crystal & symmetry & case & theory & remark & result \\
\hline
4H-silicon carbide & - & zinc at the carbon position (ZnC), 4H, C(h) site, q = -1, S = 1/2, n_def = 1×10²⁰ cm⁻³, no phonon-carrier scattering & HSE06 (partly with r²SCAN force constants) + T-matrix and Boltzmann transport & the same calculation in r2SCAN missed its lab check on dopants that give free carriers; the defect's scattering is probably a little low; leaves out scattering by the defect's spin or reorientation; rough, as its electronic state depends on the k-points & mean inverse phonon lifetime at 2 THz from defect-induced force-constant changes alone 7.9 ns⁻¹; mean inverse phonon lifetime at 3 THz from defect-induced force-constant changes alone 140 ns⁻¹; mean inverse phonon lifetime at 4 THz from defect-induced force-constant changes alone 300 ns⁻¹; mean inverse phonon lifetime at 6 THz from defect-induced force-constant changes alone 180 ns⁻¹; mean inverse phonon lifetime at 8 THz from defect-induced force-constant changes alone 240 ns⁻¹; mean inverse phonon lifetime at 12 THz from defect-induced force-constant changes alone 150 ns⁻¹ \\
corundum-type gallium oxide & - & fluorine at the oxygen position (FO), defects of charge +1 at 1 × 10²⁰ cm⁻³, no scattering by free electrons or holes & r²SCAN + T-matrix and Boltzmann transport & this method missed its lab check on dopants that give free carriers; the defect's scattering is probably a little low & mean inverse phonon lifetime at 1.5 THz from defect-induced force-constant changes alone 0.29 ns⁻¹; mean inverse phonon lifetime at 2 THz from defect-induced force-constant changes alone 1.0 ns⁻¹; mean inverse phonon lifetime at 3 THz from defect-induced force-constant changes alone 5.9 ns⁻¹; mean inverse phonon lifetime at 4 THz from defect-induced force-constant changes alone 22 ns⁻¹; mean inverse phonon lifetime at 6 THz from defect-induced force-constant changes alone 22 ns⁻¹; mean inverse phonon lifetime at 8 THz from defect-induced force-constant changes alone 48 ns⁻¹ \\
indium gallium zinc oxide (ZnInGaO4) & R3m & iron at the indium position (FeIn), ordered approximant, q = +2 defect with 3 unpaired e⁻, 1E20 defects/cc, free-carrier scattering not included & r²SCAN + T-matrix and Boltzmann transport & this method missed its lab check on dopants that give free carriers; the defect's scattering is probably a little low; leaves out scattering by the defect's spin or reorientation; the change in the bonds probably reaches beyond the atoms calculated; the real, disordered material conducts heat much less well & mean inverse phonon lifetime at 0.5 THz from defect-induced force-constant changes alone 0.046 ns⁻¹; mean inverse phonon lifetime at 1 THz from defect-induced force-constant changes alone 0.60 ns⁻¹; mean inverse phonon lifetime at 1.5 THz from defect-induced force-constant changes alone 2.9 ns⁻¹; mean inverse phonon lifetime at 2 THz from defect-induced force-constant changes alone 13 ns⁻¹; mean inverse phonon lifetime at 3 THz from defect-induced force-constant changes alone 56 ns⁻¹; mean inverse phonon lifetime at 4 THz from defect-induced force-constant changes alone 93 ns⁻¹ \\